First-principles data

Crystal  Case  Method  Remark  Energy relative to the bulk rutile (P42/mnm) phase [meV per cation]  Energy of the crystal that it was cut from relative to the bulk rutile (P42/mnm) phase [meV per cation]
unsupported (111) thin film of brookite-phase TiO₂ with 6 cation layers  indices based on a 9.2 × 5.4 × 5.1 Å unit cell, bare surfaces  r²SCAN on r²SCAN+rVV10 geometries  not checked against measurements; these methods wrongly put other TiO2 phases below rutile  162.9  -28.7